[r2SCAN+rVV10] cubic zinc-blende ZnO with 25% of the cations substituted by Na and 25% by Al, unstressed, disorder represented by a single Zn24Na12Al12O48 quasirandom cell: effective coordination number of Zn = 3.6, average bond length of Zn = 1.956 Å, effective coordination number of Al = 3.9, average bond length of Al = 1.783 Å, effective coordination number of Na = 3.9, average bond length of Na = 2.184 Å
[r2SCAN+rVV10] zinc blende ZnS, fully relaxed cell: effective coordination number of Zn = 4.0, average bond length of Zn = 2.325 Å, effective coordination number of S = 4.0, average bond length of S = 2.325 Å
[r2SCAN+rVV10] layered hexagonal (held flat) ZnO with Ca on 25% of the cation sites, clamped to the wurtzite phase's (0001) plane at +2% biaxial strain, one quasi-random Zn36Ca12O48 cell: effective coordination number of Zn = 3.6, average bond length of Zn = 1.962 Å, effective coordination number of Ca = 4.7, average bond length of Ca = 2.214 Å, effective coordination number of O = 3.6, average bond length of O = 2.008 Å
[r2SCAN+rVV10] layered hexagonal (held flat) ZnO with Na on 4.17% of the cation sites and Y on 4.17% of the cation sites, stress-free, one quasi-random Zn44Na2Y2O48 cell: effective coordination number of Zn = 4.4, average bond length of Zn = 2.025 Å, effective coordination number of Na = 4.8, average bond length of Na = 2.226 Å, effective coordination number of Y = 4.9, average bond length of Y = 2.175 Å
[r2SCAN+rVV10] rock salt-type ZnO:Mn (25% of cations), unstressed, disorder represented by a single Zn36Mn12O48 quasirandom cell: effective coordination number of Zn = 6.0, average bond length of Zn = 2.136 Å, effective coordination number of Mn = 6.0, average bond length of Mn = 2.181 Å, effective coordination number of O = 6.0, average bond length of O = 2.147 Å